Q: What does r²SCAN + SOC give for AlV$_2$Sb$_3$ in P$\bar{4}$m2, #115?
A: The magnetic anisotropy energy density is -0.12 MJ/m³ and the E$_{MCA}$ is -0.042 meV per magnetic atom.